compound  space group  case  method  calculated band gap [eV]
As6 In7 N1  R3m  (0001) in-plane biaxial strain of -1.6%  HSE06  0.00
Ag1 Cr1 Te4  P2/m  -  HSE06  0.00